According to DFT-r2SCAN, CuPd<sub>8</sub>Ge<sub>2</sub> (space group Immm) has a plasma frequency of 4.26 eV, an RMS Fermi velocity of 5.17 ×10⁵ m/s, a bulk resistivity × electron mean free path of 15.5 ×10⁻¹⁶ Ω m², a plasma frequency along the direction where it is lowest of 3.92 eV, a max. plasma freq. of 4.71 eV and a resistivity–mean free path product along the best axis of 13.8 ×10⁻¹⁶ Ω m².
At the DFT-r2SCAN level, ordered ScIn<sub>1.5</sub>Ga<sub>1.5</sub> (space group Pmmm) shows a plasma frequency of 5.83 eV, an RMS Fermi velocity of 7.97 ×10⁵ m/s, a bulk resistivity × electron mean free path of 12.7 ×10⁻¹⁶ Ω m², a plasma frequency along the direction where it is lowest of 5.54 eV, a max. plasma freq. of 6.22 eV and a resistivity–mean free path product along the best axis of 11.2 ×10⁻¹⁶ Ω m².
At the DFT-r2SCAN level, AgPtLa<sub>2</sub> (space group P4/mmm) shows a plasma frequency of 4.91 eV, an RMS Fermi velocity of 4.89 ×10⁵ m/s, a bulk resistivity × electron mean free path of 10.7 ×10⁻¹⁶ Ω m², a plasma frequency along the direction where it is lowest of 4.90 eV, a max. plasma freq. of 4.94 eV and a resistivity–mean free path product along the best axis of 10.6 ×10⁻¹⁶ Ω m².
According to DFT-r2SCAN, RhLa<sub>3</sub>Ca (space group Pm-3m) has a plasma frequency of 2.99 eV, an RMS Fermi velocity of 2.90 ×10⁵ m/s and a bulk resistivity × electron mean free path of 18.4 ×10⁻¹⁶ Ω m².
According to DFT-r2SCAN, CoFe<sub>3</sub> (space group Imma) has a plasma frequency of 6.13 eV, an RMS Fermi velocity of 7.15 ×10⁵ m/s, a bulk resistivity × electron mean free path of 11.0 ×10⁻¹⁶ Ω m², a plasma frequency along the direction where it is lowest of 6.06 eV, a max. plasma freq. of 6.24 eV and a resistivity–mean free path product along the best axis of 9.83 ×10⁻¹⁶ Ω m².
According to DFT-r2SCAN, Rh<sub>2</sub>MgB<sub>2</sub> (space group Fddd) has a plasma frequency of 1.71 eV, an RMS Fermi velocity of 5.02 ×10⁵ m/s, a bulk resistivity × electron mean free path of 89.7 ×10⁻¹⁶ Ω m², a plasma frequency along the direction where it is lowest of 1.03 eV, a max. plasma freq. of 2.29 eV and a resistivity–mean free path product along the best axis of 53.1 ×10⁻¹⁶ Ω m².
According to DFT-r2SCAN, InRh<sub>4</sub>Sr<sub>2</sub>Sb<sub>3</sub> (space group P-4m2) has a plasma frequency of 3.76 eV, an RMS Fermi velocity of 4.47 ×10⁵ m/s, a bulk resistivity × electron mean free path of 16.4 ×10⁻¹⁶ Ω m², a plasma frequency along the direction where it is lowest of 3.26 eV, a max. plasma freq. of 3.99 eV and a resistivity–mean free path product along the best axis of 14.1 ×10⁻¹⁶ Ω m².
According to DFT-r2SCAN, Zn<sub>2</sub>Fe<sub>6</sub>B (space group Fm-3m) has a plasma frequency of 4.26 eV, an RMS Fermi velocity of 4.86 ×10⁵ m/s, a bulk resistivity × electron mean free path of 14.9 ×10⁻¹⁶ Ω m² and a current spin polarisation P of 79 %.
At the DFT-r2SCAN level, HfTaB2 (space group Amm2) shows a plasma frequency of 5.08 eV, an RMS Fermi velocity of 6.32 ×10⁵ m/s, a bulk resistivity × electron mean free path of 12.5 ×10⁻¹⁶ Ω m², a plasma frequency along the direction where it is lowest of 3.64 eV, a max. plasma freq. of 6.96 eV and a resistivity–mean free path product along the best axis of 6.93 ×10⁻¹⁶ Ω m².
According to r²SCAN+rVV10, Y<sub>4</sub>CBiSb (space group Cmcm) has a plasma frequency of 2.86 eV, an RMS Fermi velocity of 3.37 ×10⁵ m/s, a bulk resistivity × electron mean free path of 22.4 ×10⁻¹⁶ Ω m², a plasma frequency along the direction where it is lowest of 2.59 eV, a max. plasma freq. of 3.04 eV and a resistivity–mean free path product along the best axis of 20.6 ×10⁻¹⁶ Ω m².
According to DFT-r2SCAN, Zr2Si2TeS (space group P4mm) has a plasma frequency of 2.38 eV, an RMS Fermi velocity of 6.15 ×10⁵ m/s, a bulk resistivity × electron mean free path of 55.9 ×10⁻¹⁶ Ω m², a plasma frequency along the direction where it is lowest of 0.54 eV, a max. plasma freq. of 2.90 eV and a resistivity–mean free path product along the best axis of 38.1 ×10⁻¹⁶ Ω m².
According to DFT-r2SCAN, ScZr3Mo8 (space group R3m) has a plasma frequency of 4.75 eV, an RMS Fermi velocity of 5.41 ×10⁵ m/s, a bulk resistivity × electron mean free path of 12.5 ×10⁻¹⁶ Ω m², a plasma frequency along the direction where it is lowest of 4.30 eV, a max. plasma freq. of 4.96 eV and a resistivity–mean free path product along the best axis of 11.6 ×10⁻¹⁶ Ω m².
According to r²SCAN+rVV10, Ru<sub>2</sub>Y<sub>5</sub>Te<sub>2</sub> (space group Cmce) has a plasma frequency of 2.03 eV, an RMS Fermi velocity of 3.21 ×10⁵ m/s, a bulk resistivity × electron mean free path of 40.6 ×10⁻¹⁶ Ω m², a plasma frequency along the direction where it is lowest of 0.90 eV, a max. plasma freq. of 2.49 eV and a resistivity–mean free path product along the best axis of 26.0 ×10⁻¹⁶ Ω m².
At the DFT-r2SCAN level, Sn<sub>2</sub>Zn<sub>2</sub>Ba<sub>3</sub> (space group C2/m) shows a plasma frequency of 1.95 eV, an RMS Fermi velocity of 3.19 ×10⁵ m/s, a bulk resistivity × electron mean free path of 44.7 ×10⁻¹⁶ Ω m², a plasma frequency along the direction where it is lowest of 1.58 eV, a max. plasma freq. of 2.26 eV and a resistivity–mean free path product along the best axis of 38.2 ×10⁻¹⁶ Ω m².
According to r²SCAN+rVV10, TaCo<sub>2</sub>Te<sub>6</sub> (space group C2/m) has a plasma frequency of 1.58 eV, an RMS Fermi velocity of 3.34 ×10⁵ m/s, a bulk resistivity × electron mean free path of 69.7 ×10⁻¹⁶ Ω m², a plasma frequency along the direction where it is lowest of 1.01 eV, a max. plasma freq. of 2.16 eV and a resistivity–mean free path product along the best axis of 39.0 ×10⁻¹⁶ Ω m².
According to DFT-r2SCAN, dinickel germanide (Ni<sub>2</sub>Ge) (space group P2<sub>1</sub>/m) has a plasma frequency of 3.58 eV, an RMS Fermi velocity of 4.04 ×10⁵ m/s, a bulk resistivity × electron mean free path of 18.1 ×10⁻¹⁶ Ω m², a plasma frequency along the direction where it is lowest of 2.75 eV, a max. plasma freq. of 4.80 eV and a resistivity–mean free path product along the best axis of 11.2 ×10⁻¹⁶ Ω m².
According to DFT-r2SCAN, Ga<sub>4</sub>Co<sub>2</sub>Hf<sub>3</sub> (space group P-6) has a plasma frequency of 2.02 eV, an RMS Fermi velocity of 2.67 ×10⁵ m/s, a bulk resistivity × electron mean free path of 35.0 ×10⁻¹⁶ Ω m², a plasma frequency along the direction where it is lowest of 1.99 eV, a max. plasma freq. of 2.04 eV and a resistivity–mean free path product along the best axis of 31.4 ×10⁻¹⁶ Ω m².
At the DFT-r2SCAN level, Ag<sub>2</sub>YCa<sub>2</sub> (space group P4/mbm) shows a plasma frequency of 2.58 eV, an RMS Fermi velocity of 3.67 ×10⁵ m/s, a bulk resistivity × electron mean free path of 30.0 ×10⁻¹⁶ Ω m², a plasma frequency along the direction where it is lowest of 2.07 eV, a max. plasma freq. of 3.37 eV and a resistivity–mean free path product along the best axis of 19.3 ×10⁻¹⁶ Ω m².
According to DFT-r2SCAN, Cu<sub>6</sub>MgCa<sub>12</sub> (space group Im-3) has a plasma frequency of 2.58 eV, an RMS Fermi velocity of 3.45 ×10⁵ m/s and a bulk resistivity × electron mean free path of 27.0 ×10⁻¹⁶ Ω m².
According to r²SCAN+U, Ti<sub>8</sub>KO<sub>16</sub> (space group P-1) has a plasma frequency of 0.22 eV, an RMS Fermi velocity of 0.54 ×10⁵ m/s, a bulk resistivity × electron mean free path of 626 ×10⁻¹⁶ Ω m², a plasma frequency along the direction where it is lowest of 0.13 eV, a max. plasma freq. of 0.26 eV and a resistivity–mean free path product along the best axis of 403 ×10⁻¹⁶ Ω m².
At the DFT-r2SCAN level, Zn<sub>4</sub>Cu<sub>2</sub>Ni<sub>3</sub> (space group C2/m) shows a plasma frequency of 5.93 eV, an RMS Fermi velocity of 6.35 ×10⁵ m/s, a bulk resistivity × electron mean free path of 9.28 ×10⁻¹⁶ Ω m², a plasma frequency along the direction where it is lowest of 5.05 eV, a max. plasma freq. of 6.68 eV and a resistivity–mean free path product along the best axis of 7.52 ×10⁻¹⁶ Ω m².
At the DFT-r2SCAN level, Y3Zr2Zn3 (space group Immm) shows a plasma frequency of 2.92 eV, an RMS Fermi velocity of 3.33 ×10⁵ m/s, a bulk resistivity × electron mean free path of 20.6 ×10⁻¹⁶ Ω m², a plasma frequency along the direction where it is lowest of 1.96 eV, a max. plasma freq. of 3.79 eV and a resistivity–mean free path product along the best axis of 13.2 ×10⁻¹⁶ Ω m².
According to DFT-r2SCAN, η-Co<sub>2</sub>Mo<sub>4</sub>C has a plasma frequency of 2.72 eV, an RMS Fermi velocity of 2.67 ×10⁵ m/s, a bulk resistivity × electron mean free path of 19.8 ×10⁻¹⁶ Ω m² and a current spin polarisation P of 62 %.
At the r²SCAN+rVV10 level, rock-salt yttrium antimonide (space group Fm-3m) shows a plasma frequency of 2.24 eV, an RMS Fermi velocity of 7.21 ×10⁵ m/s and a bulk resistivity × electron mean free path of 71.7 ×10⁻¹⁶ Ω m².
At the DFT-r2SCAN level, AlZnPt<sub>2</sub>Co<sub>2</sub>Ti<sub>2</sub> (space group P-4m2) shows a plasma frequency of 2.90 eV, an RMS Fermi velocity of 3.62 ×10⁵ m/s, a bulk resistivity × electron mean free path of 22.1 ×10⁻¹⁶ Ω m², a plasma frequency along the direction where it is lowest of 2.74 eV, a max. plasma freq. of 2.98 eV and a resistivity–mean free path product along the best axis of 21.5 ×10⁻¹⁶ Ω m².
At the DFT-r2SCAN level, MnRh<sub>2</sub>Sb (space group I4/mmm) shows a plasma frequency of 5.45 eV, an RMS Fermi velocity of 7.39 ×10⁵ m/s, a bulk resistivity × electron mean free path of 12.8 ×10⁻¹⁶ Ω m², a plasma frequency along the direction where it is lowest of 4.09 eV, a max. plasma freq. of 7.47 eV and a resistivity–mean free path product along the best axis of 6.67 ×10⁻¹⁶ Ω m².
According to DFT-r2SCAN, Hf2RhPd (space group C2/m) has a plasma frequency of 3.87 eV, an RMS Fermi velocity of 4.02 ×10⁵ m/s, a bulk resistivity × electron mean free path of 13.8 ×10⁻¹⁶ Ω m², a plasma frequency along the direction where it is lowest of 3.46 eV, a max. plasma freq. of 4.14 eV and a resistivity–mean free path product along the best axis of 12.6 ×10⁻¹⁶ Ω m².
At the DFT-r2SCAN level, Zn<sub>2</sub>Co<sub>3</sub>Hf<sub>2</sub> (space group C2/m) shows a plasma frequency of 3.11 eV, an RMS Fermi velocity of 4.67 ×10⁵ m/s, a bulk resistivity × electron mean free path of 27.3 ×10⁻¹⁶ Ω m², a plasma frequency along the direction where it is lowest of 2.85 eV, a max. plasma freq. of 3.39 eV and a resistivity–mean free path product along the best axis of 24.3 ×10⁻¹⁶ Ω m².
At the DFT-r2SCAN level, Ni<sub>5</sub>Ti<sub>4</sub>Mg (space group P4/mmm) shows a plasma frequency of 4.61 eV, an RMS Fermi velocity of 3.23 ×10⁵ m/s, a bulk resistivity × electron mean free path of 7.81 ×10⁻¹⁶ Ω m², a plasma frequency along the direction where it is lowest of 4.19 eV, a max. plasma freq. of 4.81 eV and a resistivity–mean free path product along the best axis of 7.12 ×10⁻¹⁶ Ω m².
According to DFT-r2SCAN, Mn2CuAl3 (space group P4/mmm) has a plasma frequency of 4.22 eV, an RMS Fermi velocity of 5.05 ×10⁵ m/s, a bulk resistivity × electron mean free path of 15.5 ×10⁻¹⁶ Ω m², a plasma frequency along the direction where it is lowest of 3.78 eV, a max. plasma freq. of 5.00 eV and a resistivity–mean free path product along the best axis of 13.1 ×10⁻¹⁶ Ω m².
At the DFT-r2SCAN level, RhV<sub>2</sub>Hf<sub>2</sub> (space group I4/mmm) shows a plasma frequency of 1.96 eV, an RMS Fermi velocity of 1.74 ×10⁵ m/s, a bulk resistivity × electron mean free path of 26.2 ×10⁻¹⁶ Ω m², a plasma frequency along the direction where it is lowest of 1.64 eV, a max. plasma freq. of 2.09 eV and a resistivity–mean free path product along the best axis of 23.7 ×10⁻¹⁶ Ω m².
According to DFT-r2SCAN, AlIn<sub>2</sub>Ca<sub>4</sub> (space group R-3m) has a plasma frequency of 2.80 eV, an RMS Fermi velocity of 5.34 ×10⁵ m/s, a bulk resistivity × electron mean free path of 33.8 ×10⁻¹⁶ Ω m², a plasma frequency along the direction where it is lowest of 2.35 eV, a max. plasma freq. of 3.01 eV and a resistivity–mean free path product along the best axis of 29.5 ×10⁻¹⁶ Ω m².